Simulation summary

DFT-LDA gives Pd₂RuSc₄Zn (R3̄m) a N(E) within ~0.2 eV of EF of 0.581 states/eV per atom.
LDA (VWN) predicts that C15 CaNi₂ (Fd3̄m) has a N(E) within ~0.2 eV of EF of 0.874 states/eV per atom.
vdW-DF3-opt1 predicts that KPdF6 (R-3m) has a N(E) within ~0.2 eV of EF of 1.114 states/eV per atom.
HSE06 hybrid DFT predicts that MoSe₆VW (P3m1) (in the NbWMoSe₆ lattice) has a N(E) within ~0.2 eV of EF of 0.031 states/eV per atom, a degree of spin polarisation around EF of 39.59 % and a largest on-site spin moment of 1.327 Bohr magnetons.